DFT results

crystal	system	theory	remark	result
amorphous oxide with a metal composition of In:Ga:Zn = 2:3:1	O atom (bonded to 1 In and 2 Ga at 1.85 to 2.16 Å), pristine structure from quench run 7	LAK on r2SCAN geometries	such values missed their lab check; a learned potential made the glass	NQCC C_Q for ¹⁷O 5.05 MHz
non-crystalline Ga-Zn oxide of metal composition Ga:Zn = 1:2	O atom (bonded to 3 Ga at 1.84 to 2.05 Å), pristine structure from quench run 5	r2SCAN with semicore states	such values missed their lab check; a learned potential made the glass	NQCC C_Q for ¹⁷O 4.55 MHz
amorphous oxide with a metal composition of In:Ga:Zn = 2:1:3	O atom (neighbours Ga at 1.87 Å (which has 4 O), Zn at 1.96 Å (4 O), In at 2.12 Å (5 O), Zn at 2.20 Å (5 O); 2.83 Å from the defect) at an O vacancy holding one H (charge +1; as H on metal; the missing O was bonded to 2 In and 1 Ga; nearest metals In at 2.1 Å, In at 2.3 Å, Ga at 2.7 Å, Zn at 3.0 Å and Ga at 3.2 Å)	DFT (r2SCAN)	such values missed their lab check; a learned potential made the glass; includes a lasting rearrangement of the glass	NQCC C_Q for ¹⁷O -4.03 MHz; quadrupolar asymmetry 0.82
non-crystalline Ga-Zn oxide of metal composition Ga:Zn = 2:1	O atom (bonded to 1 Ga and 2 Zn at 1.85 to 1.99 Å), pristine structure from quench run 8	LAK on r2SCAN geometries	such values missed their lab check; a learned potential made the glass	NQCC C_Q for ¹⁷O -3.12 MHz